Crystal; Space group; Case; Method; Result
zinc-blende ZnSe; F-43m, #216; mobile holes (h⁺); r²SCAN + spin-orbit coupling; "highest power factor over relaxation time (300 K) 6.9 ×10¹⁰ W/(m K² s); highest power factor over relaxation time (600 K) 27 ×10¹⁰ W/(m K² s); highest power factor over relaxation time (900 K) 56 ×10¹⁰ W/(m K² s)"
Cu4TiTe4; I-42m; -; HSE06 + spin-orbit coupling; undoped conductivity over relaxation time (900 K) 0.0011 ×10¹⁸ per Ω m s